Task: estimate the r²SCAN result for the (100) Pb7S3Se4 surface (C2/m, monoclinic) (8.6 Å film).
Answer: surface energy 0.42 J m-2

Q: What does PBEsol give for a neutral vacancy on the Pd sublattice in SrPd2Zn (C2/m, monoclinic) (36-atom cell, from the pure elements)?
A: The defect formation enthalpy ΔH_f is 1.91 eV.